Hf₄Fe [I4/m, no. 87], (100) surface plane, film thickness 7.7 Å
functional: DFT (LDA)
density of states N(E) averaged over approximately EF ± 0.2 eV: 1.301 states/eV per atom
largest local magnetic moment (spin contribution): 0.002 Bohr magnetons

Ti4W [P21/m], (010) surface, 6.9 Å film
functional: DFT-HSE06
density of states N(E) averaged over approximately EF ± 0.2 eV: 0.863 states/eV per atom

SrZn₂In [R3m, no. 160], (112̄0) surface plane, film thickness 8.8 Å
functional: r²SCAN+SOC
remark: doubtful
density of states N(E) averaged over approximately EF ± 0.2 eV: 0.548 states/eV per atom

Mn₂Ge [I4/mmm, no. 139], (001) surface plane, film thickness 12.3 Å
functional: v2-sregTM
density of states N(E) averaged over approximately EF ± 0.2 eV: 0.507 states/eV per atom
spin polarization ratio near the Fermi energy: 15.73 %
largest local magnetic moment (spin contribution): 2.978 Bohr magnetons

ordered LaSe₀.₈S₀.₂ [I4/mmm, no. 139], (110) surface plane, film thickness 6.0 Å
functional: DFT-HSE06
density of states N(E) averaged over approximately EF ± 0.2 eV: 0.340 states/eV per atom

SnAs [I4mm, no. 107], (100) surface plane, film thickness 9.9 Å
functional: LDA+SOC
density of states N(E) averaged over approximately EF ± 0.2 eV: 0.589 states/eV per atom

purple plague (AuAl2) [Fm-3m], (311) surface, 5.4 Å film
functional: r²SCAN+SOC
remark: doubtful
density of states N(E) averaged over approximately EF ± 0.2 eV: 0.441 states/eV per atom

Ti₂Rh [I4/mmm, no. 139], (110) surface plane, film thickness 10.7 Å
functional: HISS
density of states N(E) averaged over approximately EF ± 0.2 eV: 0.590 states/eV per atom

IrRh₃ [I4/mmm, no. 139]
functional: DFT-r2SCAN
density of states N(E) averaged over approximately EF ± 0.2 eV: 1.111 states/eV per atom
mean magnitude of the group velocity on the Fermi surface: 5.069 10⁵ m/s

SrPt₂SnAs [P2₁/m, no. 11]
functional: rMS-RPBEl
density of states N(E) averaged over approximately EF ± 0.2 eV: 0.446 states/eV per atom

IrRh₈ [I4/mmm, no. 139], (001) surface plane, film thickness 7.6 Å
functional: DFT-r2SCAN
density of states N(E) averaged over approximately EF ± 0.2 eV: 1.850 states/eV per atom

HfMoSn₂Se₈ [C2/m, no. 12], sheet, 2L
functional: DFT-PBEsol
remark: not the ground state
density of states N(E) averaged over approximately EF ± 0.2 eV: 0.499 states/eV per atom
largest local magnetic moment (spin contribution): 0.000 Bohr magnetons